Computed values

We ran PBEsol on AlInN2 (P-4m2) (remark: doubtful) and found that its static dielectric constant is 11.

When MgCu2SiS2TeSe (P1) is calculated with r²SCAN, the static dielectric constant is 9.

We ran r²SCAN on Sr2AgAuO4 (C2/m) and found that its static dielectric constant is 14.

We ran PBEsol on Ga4Al2P3As3 (P-4m2) ([100] axis strained by +4.5%, remaining dimensions unchanged) (remark: doubtful) and found that its static dielectric constant is 14.

We ran PBEsol on YSc2GaN4 (Pm) and found that its static dielectric constant is 18.

When M'-YTaO4 (P2/c) (+1% biaxial strain in the (100) plane) is calculated with r²SCAN, the static dielectric constant is 16.

We ran PBEsol on CaMg2Al6C6 (P-31m) and found that its static dielectric constant is 23.

We ran r²SCAN on ScNaSe2 (R3m) and found that its static dielectric constant is 13.